DFT results

| Compound | Space group | Case | Theory | Remark | Result |
|---|---|---|---|---|---|
| tetragonal BTO | - | niobium substitutional on barium | r2SCAN with HSE06 band edges + a polaron self-interaction correction | the perfect host is probably unstable at 0 K | zero phonon line (hole capture at charge +2) 2.44 eV; relaxation energy (hole capture at charge +2) 0.86 eV; mean phonon energy (hole capture at charge +2) 67 meV; lower bound on the Huang Rhys factor (hole capture at charge +2) 12.7; classical barrier to nonradiative capture (hole capture at charge +2) 0.73 eV; emission width at 300 K (hole capture at charge +2) 0.61 eV |
| silicon carbodiimide nitride | Aea2, no. 41 | ruthenium substitutional on silicon | DD-RSH-CAM | - | zero phonon line (electron capture at charge 0) 4.14 eV; relaxation energy (electron capture at charge 0) 1.12 eV; mean phonon energy (electron capture at charge 0) 107 meV; classical barrier to nonradiative capture (electron capture at charge 0) 2.05 eV; emission peak if radiative (electron capture at charge 0) 3.02 eV; emission width at 300 K (electron capture at charge 0) 0.83 eV |
| ordered Mg₀.₇₅Cd₀.₂₅Te | P4̄3m, no. 215 | palladium substitutional on magnesium, chemically ordered alloy | HSE06 hybrid DFT | - | zero phonon line (electron capture at charge 0) 1.50 eV; relaxation energy (electron capture at charge 0) 0.23 eV; mean phonon energy (electron capture at charge 0) 22 meV; lower bound on the Huang Rhys factor (electron capture at charge 0) 10.5; classical barrier to nonradiative capture (electron capture at charge 0) 1.75 eV; emission peak if radiative (electron capture at charge 0) 1.27 eV |
| argutite (germania) | - | cadmium substitutional on germanium | HSE06 hybrid DFT | - | zero phonon line (electron capture at charge -1) 2.33 eV; relaxation energy (electron capture at charge -1) 0.71 eV; mean phonon energy (electron capture at charge -1) 80 meV; lower bound on the Huang Rhys factor (electron capture at charge -1) 8.9; classical barrier to nonradiative capture (electron capture at charge -1) 0.92 eV; emission peak if radiative (electron capture at charge -1) 1.62 eV |